Simulation summary

cubic Ag2Se (silver selenide) in Fm-3m was studied in DFT-PBEsol, where its modulus of rigidity (Hill average) equals 1.38 GPa, its Young's modulus (Voigt–Reuss–Hill average) equals 4.13 GPa, its stiffness matrix element C11 equals 73.55 GPa, its stiffness matrix element C12 equals 72.72 GPa, its stiffness matrix element C44 equals 2.92 GPa and its Poisson's ratio (Hill) equals 0.491. Within DFT-PBEsol, monoclinic HfZrN2 in C2/m is found to have an average distance d_avg from N to the 6 nearest atoms of 2.263 angstrom. Within PET-OMat-S (machine-learned potential), tetragonal TiVCo4Sn2 in P4/mmm (superlattice with a 1 + 1 repeat) is found to have a modulus of rigidity (Hill average) of 88.00 GPa, a Young's modulus (Voigt–Reuss–Hill average) of 224.4 GPa, a Poisson's ratio (Hill) of 0.275, an isotropic aggregate VP of 5.752 km/s, a vt (polycrystal) of 3.204 km/s and an elastic-constant Debye temperature TD of 442.3 K. trigonal AlGaSb2 in P3m1 was studied in PET-OMat-S (machine-learned potential), where its formation enthalpy equals -0.14 eV/atom. Within DFT-PBEsol, Mg2ZnCdO4 in P-4m2 (2 + 2 superlattice) is found to have a V/N of 12.8 A^3/atom. AgAlSeS in I212121 (1 + 1 superlattice) was studied in DFT-PBEsol, where its V/N equals 22.3 A^3/atom. Within RPBE, tetragonal Hf2Co4SiGe in P4/mmm (superlattice with a 1 + 1 repeat) is found to have an average DOS within approximately ±0.4 eV of the Fermi level of 0.759 states/eV per atom. Within PET-OMAD-S (machine-learned potential), tetragonal In2Ga2Sb3P in P-42m (superlattice with a 2 + 2 repeat) is found to have a compression modulus of 50 GPa. monoclinic Cd3ZnTeSSe2 in Pm (superlattice with a 2 + 2 repeat) was studied in DFT-PBEsol (remark: doubtful: the cells may differ in a second way, such as a distortion that only some of them made, so their differences needn't come from the stated change), where its orientationally averaged effective hole mass (harmonic average) equals 0.199 m_e. Ba3SrSb2 in Immm was studied in DFT-PBEsol, where its average DOS within approximately ±0.4 eV of the Fermi level equals 0.534 states/eV per atom. Within PET-OMat-S (machine-learned potential), hexagonal Na6BiP in P-6m2 (superlattice with a 1 + 1 repeat) is found to have a V/N of 27.8 A^3/atom. Within PBE+D3, a sheet of InGaSe2 (bilayer, one layer rotated by 180°, Se directly above In) (remark: doubtful) is found to have an electron affinity (EA) of 4.78 eV.